First-principles data

According to PET-MAD-S 1.6+D3(BJ) (machine-learned potential), ordered W0.5Mo0.5SSe [P3m1, trigonal] (biaxially strained by -4.5% in the (0001) plane, cell otherwise fixed) has an energy difference ΔE with respect to the unstrained lattice of 65.50 meV/atom and an average in-plane stress (tensile positive) of -13.06 GPa.
According to WC, NbHfSr2O6 [P4/mmm, tetragonal] has a mean density of states in a window of roughly ±0.2 eV centred on E_F of 0.272 states/eV per atom.
At the GW (G0W0@PBE) level, ordered BeSe0.75S0.25 [P-43m, cubic] (-1% equibiaxial strain in (111)) shows a calculated smallest direct gap of 3.606 eV.
According to PBE, TlNi2Sb [Cmc21, orthorhombic] has a magnetization M of 0.00 Bohr magnetons per atom.
At the PBE level, Nb4N5 [I4/m] (-4.5% biaxial strain in the (100) plane, other dimensions held) shows a calculated E_gap of 0.00 eV.
According to MACE-MPA-0 (machine-learned potential), Co2CuO4 [R3m, rhombohedral] (uniaxially strained by +2% along [0001]) has an energy difference ΔE with respect to the unstrained lattice of 2.118 meV/atom and a uniaxial stress (+ tensile, − compressive) of 3.432 GPa.
According to LDA (VWN), pyrite-type PdSe2 (uniaxially strained by +2.4% along [001]) has a mean density of states in a window of roughly ±0.4 eV centred on E_F of 0.555 states/eV per atom.
According to r2SCAN, GeSc2Se2Te2 [I-4m2, tetragonal] (-1% equibiaxial strain in (001)) has an a-axis length of 5.725 Å, a c lattice constant of 11.01 Å, a crystallographic density D_x of 5.298 g cm⁻³, an average nearest-neighbor distance ⟨d_NN⟩ of 2.783 Å, a minimum first-shell distance around Te of 2.865 Å and a d_max from Te to its first coordination shell of 2.875 Å.
According to PBEsol, Be2RbBO3F2 [R32, rhombohedral] (remark: without LO-TO splitting) has a highest phonon wavenumber at q = 0 (without LO–TO splitting) of 1291 cm^-1.
According to PBEsol, NiFe4 [Fmmm, orthorhombic] has a mean density of states in a window of roughly ±0.2 eV centred on E_F of 1.076 states/eV per atom, a spin polarization near E_F of 9.77 % and a max. atomic spin moment m_s of 2.325 μ_B.
At the r²SCAN+rVV10 level, SnCdO2 [P4mm, tetragonal] (external pressure of 1.5 GPa) shows a volume per atom of 16.0 Å3/atom.
According to PBE, ordered Cs0.5Na0.5F [R-3m, rhombohedral] (remark: doubtful) has a m_h* (harmonic average over directions) of 2.279 m₀.
According to PBE, Zr2InS3 [P-3m1] has a crystallographic density D_x of 4.916 g cm⁻³, an average nearest-neighbor distance ⟨d_NN⟩ of 2.728 Å, an a-axis length of 3.679 Å and an average S-site bond length (first coordination sphere) of 2.592 Å.
At the PET-MAD-S 1.6 (machine-learned potential) level, InAg [R-3m, rhombohedral] shows a volume per atom of 20.6 Å3/atom.
At the PBE level, RuOsAs4 [P2/m, monoclinic] (uniaxially strained by -1.5% along [001]) (remark: without LO-TO splitting) shows a highest phonon wavenumber at q = 0 (without LO–TO splitting) of 309 cm^-1.
According to WC, ordered In0.5Ga0.5P0.5Sb0.5 [Pmm2, orthorhombic] (biaxially strained by +2.4% in the (100) plane, cell otherwise fixed) has a calculated E_gap of 0.00 eV.
At the SCAN level, K3NaCuCl6 [R-3m] (remark: doubtful: the average over energy may be far from the value at the Fermi level itself, and can even change the other way) shows a spin polarization near E_F of -98.09 %.
At the LAK level, FeMnSb2O6 [Cm, monoclinic] shows a magnetization M of 0.86 Bohr magnetons per atom.
At the PBEsol level, FeLa2NaO6 [R-3, rhombohedral] (biaxially strained by +2% in the (11-20) plane, cell otherwise fixed) shows a magnetization M of 0.30 Bohr magnetons per atom.
At the PET-OMat-S (machine-learned potential) level, a 2D form of WSSe (biaxially strained in plane by +1%) (remark: without LO-TO splitting) shows a highest phonon wavenumber at q = 0 (without LO–TO splitting) of 407 cm^-1.
According to PBE, Al4Cu2NiAg [Pmmm, orthorhombic] (+4.5% equibiaxial strain in (001)) has an a-axis length of 3.133 Å, a unit-cell parameter b of 6.119 Å, a c lattice constant of 5.824 Å, a crystallographic density D_x of 5.972 g cm⁻³, an average nearest-neighbor distance ⟨d_NN⟩ of 2.600 Å and a minimum first-shell distance around Ag of 2.692 Å.
At the r2SCAN level, SnTi2SrO6 [P4/mmm, tetragonal] shows a volume per atom of 12.0 Å3/atom.
According to LDA, Ni2BaPAs [I4mm, tetragonal] has a volume per atom of 17.9 Å3/atom.
At the HSE06@PBE level, a 2D form of ZnCaCl4 (cell parameters taken from CaCdCl4) shows an ionization potential (IP) of 8.80 eV.